Calculated properties

When the aqueous conversion of [Pd(C2H7NO)(H2O)2]²⁺ (square planar, singlet, ligand bound by 1 alcohol OH and 1 amine N, protonated at coordinated alcohol O) to [Pd(C2H7NO)(H2O)3]²⁺ (square planar, singlet, ligand bound by 1 amine N, protonated at alcohol O) (balanced by liquid water; ligand, in any protonation state: ethanolamine) is calculated with ωB97M-V/SMD//B3LYP-D4 with no outer waters (remark: not checked against measurements), the standard Gibbs energy change (ΔG°, 25 °C) is 11.4 kJ mol⁻¹.

We ran HSE on Be on Al's site in alpha-Al2O3 (space group R-3c) (remark: this charge state isn't settled) and found that its minimum Be–O interatomic distance in charge state -1 is 1.65 Å and its displacement of Be from the lattice site in charge state -1 is 0.47 Å.

When the etch step *NbO + *F → NbOF(g) (the Nb is an adatom, and takes F from the terrace) on Nb(110) with its terrace covered by 3.3 F per nm² (simulation cell with a 1.23 nm² cross-section parallel to the surface) is calculated with r2SCAN+rVV10 (remark: not checked against measurements; the open-shell product is less sure), the E$_{rxn}$ to the isolated products is 5.27 eV, the E$_{des}$ of the gaseous product is 5.01 eV and the product desorption energy from the most stable adsorption geometry found is 5.47 eV.

We ran PBEsol + Landauer transport on the junction of (111)-oriented fcc iridium with (001)-oriented B20-phase CoSi (written bottom/top, 15:5 surface unit cells matched, mismatch strain up to 1%, each crystal twisted by 3° from the previous one (close-packed rows)) (remark: the same calculation in r2SCAN missed its lab check on sharp joins of pure metals; an idealized interface; sensitive to the cell, as the crystal has few channels; its magnetic state is unsure) and found that its Sharvin-corrected specific resistance is 16.7 fΩ m², its R̄ (incident from bottom Ir) is 97.8 %, its R̄ for electrons incident from the upper CoSi is 43.2 % and its conductance per area from the Landauer formula is 0.04225 ×10¹⁵ S/m².

When HCOOH on O-terminated TiN(111), with a full O layer occupying the next N layer's sites (coverage 1.08 per nm², reacted: split into CHO2 (on Ti) and H (on O), 1 O-H bond opened) is calculated with r2SCAN+rVV10 (remark: not checked against measurements; an idealized termination; other products may be lower), the reactive adsorption energy from the gas (negative if exothermic) is -1.20 eV.

We ran PBE0-D3(BJ)//ωB97X-D3(BJ) on gaseous Hf(NEt2)3 (name: tris(diethylamido)hafnium) (remark: not checked against measurements; more diffuse functions might bind the anion more) and found that its adiabatic electron affinity E$_{ea}$ is 0.01 eV and its anion VDE is 0.04 eV.

We ran r2SCAN (VASP) on tin substituting for silicon at a double Shockley-type stacking fault on (0001), (6,2) in Zhdanov notation, in hexagonal SiC (space group #186) (4H polytype, Zhdanov stacking sequence running towards the silicon face, in the 0 charge state) and found that its relaxation volume far from the fault is 9.6 Å^3.

When an isolated pair of neutral Y and Tc atoms (lowest electronic state found, the interaction energy over the bare nuclei's repulsion) is calculated with scalar-relativistic r2SCAN (remark: not checked against measurements), the interatomic screening function at 0.3 Å separation is 0.126, the interatomic screening function at 0.35 Å separation is 0.0993, the interatomic screening function at 0.4 Å separation is 0.0808, the interatomic screening function at 0.45 Å separation is 0.0641, the interatomic screening function at 0.5 Å separation is 0.0510 and the interatomic screening function at 0.6 Å separation is 0.0340.